Calculated properties

Q: What does r²SCAN give for As3NSe4Y8 in R-3m, No. 166?
A: The main component Vzz of the EFG tensor at As is -1.70 ×10²¹ V/m², the EFG asymmetry parameter η at the As site is 0.63, the magnitude of CQ(As) is 12.8 MHz, the highest As NQR frequency is 6.82 MHz, the main component Vzz of the EFG tensor at N is 0.44 ×10²¹ V/m² and the EFG asymmetry parameter η at the N site is 0.00.

Q: What does r²SCAN give for Mo3NiPtN in P213?
A: The main component Vzz of the EFG tensor at Mo is -6.16 ×10²¹ V/m², the EFG asymmetry parameter η at the Mo site is 0.99, the magnitude of CQ(Mo) is 3.27 MHz, the highest Mo NQR frequency is 0.867 MHz, the main component Vzz of the EFG tensor at Ni is 1.04 ×10²¹ V/m² and the EFG asymmetry parameter η at the Ni site is 0.00.

Task: estimate the r²SCAN result for BiAlO3 in I4/mcm.
Answer: main component Vzz of the EFG tensor at Bi -19.3 ×10²¹ V/m², EFG asymmetry parameter η at the Bi site 0.00, magnitude of CQ(Bi) 197 MHz, highest Bi NQR frequency 32.8 MHz, main component Vzz of the EFG tensor at Al 0.176 ×10²¹ V/m² and EFG asymmetry parameter η at the Al site 0.00

Task: estimate the r2SCAN+rVV10 result for Nb2PtS4Se2 in C2/m, No. 12.
Answer: main component Vzz of the EFG tensor at Nb 4.67 ×10²¹ V/m², EFG asymmetry parameter η at the Nb site 0.65, magnitude of CQ(Nb) 36.1 MHz, highest Nb NQR frequency 5.81 MHz, main component Vzz of the EFG tensor at Se -13.7 ×10²¹ V/m² and EFG asymmetry parameter η at the Se site 0.93